Within DFT-r2SCAN, A15 PdTi₃ is found to have a quadrupole coupling size (Pd) of 8.53 MHz and a highest NQR line (Pd) of 2.55 MHz.

tetragonal Sn₄Ag₃MgCa₂ [P-4m2] was studied in DFT-r2SCAN, where its quadrupole coupling size (Mg) equals 2.97 MHz and its highest NQR line (Mg) equals 0.892 MHz.

Within r2SCAN+U, InGeMoO6 [P42nm] is found to have a quadrupole coupling size (Ge) of 23.3 MHz, a highest NQR line (Ge) of 3.72 MHz, a field gradient Vzz (Mo) of 8.60 ×10²¹ V/m², a field gradient's asymmetry (Mo) of 0.73, a quadrupole coupling size (Mo) of 4.57 MHz and a highest NQR line (Mo) of 1.27 MHz.

Within DFT-r2SCAN, monoclinic TcRbCsO₄ [P2₁/m] is found to have a quadrupole coupling size (Rb) of 14.5 MHz, a highest NQR line (Rb) of 7.35 MHz, a field gradient Vzz (Tc) of 13.1 ×10²¹ V/m², a field gradient's asymmetry (Tc) of 0.13, a quadrupole coupling size (Tc) of 40.7 MHz and a highest NQR line (Tc) of 6.78 MHz.

orthorhombic Bi₂Ca₅As₂ [Cmce] was studied in r2SCAN+rVV10, where its quadrupole coupling size (As) equals 21.0 MHz and its highest NQR line (As) equals 11.5 MHz.

Within DFT-r2SCAN, hexagonal GaMg₃ [P6₃/mmc] is found to have a quadrupole coupling size (Ga) of 0.502 MHz and a highest NQR line (Ga) of 0.251 MHz.

Within DFT-r2SCAN, tetragonal RhNbTa₂ [P4/mmm] is found to have a quadrupole coupling size (Nb) of 72.7 MHz, a highest NQR line (Nb) of 12.1 MHz, a field gradient Vzz (Rh) of -10.3 ×10²¹ V/m² and a field gradient's asymmetry (Rh) of 0.00.

Within DFT-r2SCAN, monoclinic CuBS₂ [P2₁] is found to have a quadrupole coupling size (B) of 1.90 MHz and a highest NQR line (B) of 0.970 MHz.

BaNiPu2N4 [Cmcm] was studied in DFT-r2SCAN, where its quadrupole coupling size (Ni) equals 18.9 MHz and its highest NQR line (Ni) equals 9.49 MHz.

triclinic VNa₂OF₅ [P1] was studied in DFT-r2SCAN, where its quadrupole coupling size (O) equals 1.98 MHz and its highest NQR line (O) equals 0.591 MHz.

Within r2SCAN+rVV10, orthorhombic Bi₃Eu₂SrNa₃ [Amm2] is found to have a quadrupole coupling size (Eu) of 202 MHz and a highest NQR line (Eu) of 60.6 MHz.

tetragonal AlGa₃Ir₄La₂ [P-4m2] was studied in DFT-r2SCAN, where its quadrupole coupling size (Al) equals 1.05 MHz and its highest NQR line (Al) equals 0.316 MHz.

Within DFT-r2SCAN, hexagonal Hg₃Pd₂Mg₃ [P-62m] is found to have a quadrupole coupling size (Pd) of 17.6 MHz and a highest NQR line (Pd) of 5.28 MHz.

RbNaMoF6 [P-31c] was studied in r2SCAN+U, where its quadrupole coupling size (Na) equals 1.12 MHz, its highest NQR line (Na) equals 0.558 MHz, its field gradient Vzz (Mo) equals 19.5 ×10²¹ V/m², its field gradient's asymmetry (Mo) equals 0.00, its quadrupole coupling size (Mo) equals 10.4 MHz and its highest NQR line (Mo) equals 3.12 MHz.

Zr2Ta3Fe [P63/mmc] was studied in DFT-r2SCAN, where its quadrupole coupling size (Ta) equals 821 MHz, its highest NQR line (Ta) equals 157 MHz, its field gradient Vzz (Fe) equals -2.38 ×10²¹ V/m² and its field gradient's asymmetry (Fe) equals 0.00.

tetragonal ZnRh₅La₂B₂ [P4/mbm] was studied in DFT-r2SCAN, where its quadrupole coupling size (Zn) equals 6.50 MHz, its highest NQR line (Zn) equals 1.95 MHz, its field gradient Vzz (B) equals 0.39 ×10²¹ V/m², its field gradient's asymmetry (B) equals 0.81, its quadrupole coupling size (B) equals 0.388 MHz and its highest NQR line (B) equals 0.214 MHz.

tetragonal Ni₂MgO₄ [I4₁/amd] was studied in r2SCAN+U, where its quadrupole coupling size (Ni) equals 18.8 MHz, its highest NQR line (Ni) equals 9.54 MHz, its field gradient Vzz (O) equals -6.12 ×10²¹ V/m², its field gradient's asymmetry (O) equals 0.24, its quadrupole coupling size (O) equals 3.79 MHz and its highest NQR line (O) equals 1.12 MHz.

hexagonal GdHTe [P-6m2] was studied in DFT-r2SCAN, where its quadrupole coupling size (H) equals 0.025 MHz, its highest NQR line (H) equals 0.019 MHz, its field gradient Vzz (Te) equals 8.22 ×10²¹ V/m² and its field gradient's asymmetry (Te) equals 0.00.

Within r2SCAN+U, ZnCoSi2O6 [C2/c] is found to have a quadrupole coupling size (Co) of 96.5 MHz, a highest NQR line (Co) of 20.3 MHz, a field gradient Vzz (Si) of -2.35 ×10²¹ V/m² and a field gradient's asymmetry (Si) of 0.36.

tetragonal GaPdNi [P4/nmm] was studied in DFT-r2SCAN, where its quadrupole coupling size (Pd) equals 86.0 MHz, its highest NQR line (Pd) equals 25.8 MHz, its field gradient Vzz (Ga) equals -3.31 ×10²¹ V/m², its field gradient's asymmetry (Ga) equals 0.00, its quadrupole coupling size (Ga) equals 13.7 MHz and its highest NQR line (Ga) equals 6.83 MHz.

Within r2SCAN+U+rVV10, orthorhombic CrScO₂Cl₂ [Pmm2] is found to have a quadrupole coupling size (Cr) of 8.55 MHz and a highest NQR line (Cr) of 4.40 MHz.

Within DFT-r2SCAN, rhombohedral AlRb₂Te₃O₁₂ [R-3m] is found to have a quadrupole coupling size (Al) of 0.578 MHz, a highest NQR line (Al) of 0.173 MHz, a field gradient Vzz (Te) of -20.2 ×10²¹ V/m² and a field gradient's asymmetry (Te) of 0.18.

tetragonal CuPdLaAs₂ [I-4m2] was studied in DFT-r2SCAN, where its quadrupole coupling size (Cu) equals 4.96 MHz, its highest NQR line (Cu) equals 2.48 MHz, its field gradient Vzz (As) equals 14.7 ×10²¹ V/m², its field gradient's asymmetry (As) equals 0.03, its quadrupole coupling size (As) equals 110 MHz and its highest NQR line (As) equals 55.3 MHz.

Within DFT-r2SCAN, trigonal Cu₂Mn₂Sr₃As₄ [P-3m1] is found to have a quadrupole coupling size (Cu) of 55.2 MHz and a highest NQR line (Cu) of 27.6 MHz.